First-principles data

When a Zn atom (neighbours O at 2.01, 2.01 and 2.15 Å; H at 1.68 Å; nearest metal Ga at 3.06 Å; 1.68 Å from the defect) at interstitial H (charge -1; as H on metal; nearest metals Zn at 1.7 Å, Ga at 1.7 Å, Zn at 3.1 Å, Ga at 3.2 Å and Zn at 3.2 Å) in a-GaZnO (Ga:Zn = 5:1) is calculated with LAK ΔSCF on r2SCAN geometries (remark: not checked against measurements; a learned potential made the glass; usually not the lowest form at this charge; includes a lasting rearrangement of the glass; without the cell's charged background, about 0.2 eV higher per unit of positive charge), the core-level Zn 2p binding-energy shift (relative to its element's mean in the defect-free film) is 0.63 eV. We ran HSE06 hybrid DFT on an antimony-on-boron substitution in cubic BN and found that its emission width at 300 K (hole capture at charge +1) is 0.78 eV. We ran HSE06 hybrid DFT on an In atom (bonded to 6 O at 2.11 to 2.26 Å; 2.5 Å from the defect's centre; 6.5 Å into the amorphous InGaZnO4 from the interface) at an O vacancy with added H (charge +3; 6.3 Å into the amorphous InGaZnO4 from the interface) in a stack of amorphous InGaZnO₄ capped with amorphous SiO₂ (remark: one small model of the interface; includes a wider rearrangement of the stack; atoms move off their sites; the passivant doesn't stay bonded at the defect) and found that its intrinsic-atomic-orbital (IAO) charge of In (ground state) is 1.20 e. We ran ωB97M-V/SMD//B3LYP-D4 on Si nitride Si-N bond cleavage by F⁻ (Si(OH)F₂-NHSiH₃ cluster, water as solvent) (3 further explicit waters, etchant at 1 mol/L, associative path) (remark: this method missed its lab check; ωB97M-V's Si-N barriers are far below those from measured etch rates) and found that its gas-phase electronic part of the Gibbs energy barrier at 25 °C is 86.5 kJ/mol, its continuum solvation part of the Gibbs energy barrier at 25 °C is -25.0 kJ/mol, its zero-point part of the Gibbs energy barrier at 25 °C is -8.3 kJ/mol, its thermal enthalpy part of the Gibbs energy barrier at 25 °C is -6.0 kJ/mol and its entropic (-TΔS) part of the Gibbs energy barrier at 25 °C is 12.0 kJ/mol. We ran GGA-PBEsol on HfO₂:(La,Ta) in the polar Pca2₁ phase, on 6.25% and 6.25% of cation sites respectively (stress-free, one quasi-random Hf28La2Ta2O64 cell, uniform polarization reversal through the tetragonal structure) (remark: the same calculation in r2SCAN+rVV10 missed its lab check; real films switch at far lower fields) and found that its intrinsic coercive field from the path's steepest slope (forward) is 13.6 MV/cm and its intrinsic coercive field from the path's steepest slope (backward) is 14.7 MV/cm. We ran HISS on Cl on O's site in amorphous InGaZnO4 of low density (5.24 g/cm³) (at an O site originally bonded to Zn at 1.99 Å, Zn at 2.00 Å, In at 2.05 Å, In at 2.16 Å, Fermi level at the conduction band minimum, against ½Cl2 and ½O2) (remark: a learned potential made the glass; not checked against measurements; one site in one model; the ion has left its site, so it's more like an interstitial near a neutral vacancy) and found that its formation energy (charge -1) is 2.65 eV. When the reaction Ru(dmbd)* → Ru(CH3C(CH)C(CH2)CH3)* + H* on Ru/Si-terminated CsCl-type RuSi(110) (dmbd: 2,3-dimethylbutadiene) is calculated with RPBE//rev-vdW-DF2, the activation barrier from the adsorbed reactant is 1.26 eV. We ran RPBE on rev-vdW-DF2 geometries on one K atom on suspended single-layer 1H-TaS₂ containing one Ta vacancy (remark: not checked against measurements) and found that its barrier to pass through the sheet from where it lands is 2.48 eV and its barrier to pass through the sheet from its deepest site is 2.60 eV. We ran scalar-relativistic ωB97M-V on a two-atom system of uncharged W and Au in free space (lowest electronic state found, head-on collision, by centre-of-mass energy) (remark: not checked against measurements) and found that its distance of closest approach (at 1000 eV) is 0.774 Å and its distance of closest approach (at 3000 eV) is 0.586 Å. When a vacancy on the silicon sublattice in 4H-SiC (on the quasi-cubic site of Si, net spin 2 μB at charge -2 and 1 μB at charge -3) is calculated with HISS + one-dimensional multiphonon theory with HSE06 coupling (remark: from an extrapolated curve; such values missed their lab check badly, and real capture can be far faster), the direct multiphonon capture cross-section at 300 K (electron capture at charge -2) is 1e-20 cm². When a C atom (bonded to 3 H and Si; one of 4 alike) of intact adsorbed SiMe4 on pristine RuAl(110) (coverage 1.00 per nm²) is calculated with RPBE ΔSCF on r2SCAN+rVV10 geometries (remark: its lab check passed, but had no case like this; the hole is probably overscreened in this small cell; a charge-transfer final state, so the main line may lie higher), the core-level C 1s binding energy (from the Fermi level, calibrated to one measured line) is 284.86 eV. We ran PBE0-D3(BJ)//ωB97X-D3(BJ) on the gas-phase dissociative ionization e⁻ + NbCl4(NCO) → NbCl4⁺ + NCO + 2 e⁻ (remark: not checked against measurements) and found that its thermochemical threshold energy at 0 K is 10.95 eV.